Calculated properties

crystal & space group & functional & ε(0) \\
\hline
Cs1 Ge1 I1 O6 & P312 & PBEsol+D3(BJ) & 7.5 \\